Computed values

We ran PBEsol on Li$_{8}$Sn (I4/mmm) and found that its DOS near E$_{F}$ (about ±0.2 eV) is 0.372 states/eV per atom.

We ran r2SCAN on LaY$_{3}$Hf$_{4}$O$_{14}$ (R$\bar{3}$m) (biaxially strained by -1.5% in the (0001) plane) (remark: doubtful: two programs disagree under PBEsol) and found that its energy relative to the unstrained structure is 7.194 meV/atom.

We ran PBEsol on CoNiAl (I4mm) and found that its enthalpy of formation is -0.31 eV per atom.

When NaGaTe2 (P-4m2) (-1% biaxial strain in the (001) plane) is calculated with vdW-DF-C09, the volume is 33.7 Å3/atom.

When ordered Cd$_{0.2}$Zn$_{0.8}$Te (R$\bar{3}$m) is calculated with r2SCAN, the calculated energy gap is 0.00 eV.

We ran r²SCAN+rVV10 on Y$_{3}$BiO$_{6}$ (R$\bar{3}$) and found that its calculated smallest valence-to-conduction band gap at the same k-point is 3.117 eV.

When IrCu$_{5}$ (R32) is calculated with HSE12s, the volume is 12.5 Å3/atom.

We ran PBEsol on Zr$_{5}$Si$_{2}$C$_{3}$ (R$\bar{3}$m) and found that its lowest optical phonon frequency at Γ (imaginary shown as negative) is 75.59 cm⁻¹.